Simulation summary

LDA gives the neutral Co vacancy in Fe3Co2Ni (P4/mmm) (24 atoms/cell) an average outward movement of the atoms coordinating the defect site of -0.055 Å and a maximum change in position of a host atom of 0.162 Å.